{"compound": "EI fragmentation Sb(CF₃)₂ + e⁻ → [CF₃]⁺ + Sb(CF₃) + 2e⁻ (gas phase)", "method": "CCSD(T)//ωB97X-D3(BJ)", "remark": "not checked against measurements", "thermochemical threshold energy at 0 K [eV]": 11.15}
{"compound": "gas-phase dissociative ionization e⁻ + P(iPr)3 → P(iPr)2⁺ + iPr + 2 e⁻", "method": "B2GP-PLYP-D3(BJ)//ωB97X-D3(BJ)", "remark": "not checked against measurements", "thermochemical threshold energy at 0 K [eV]": 9.87}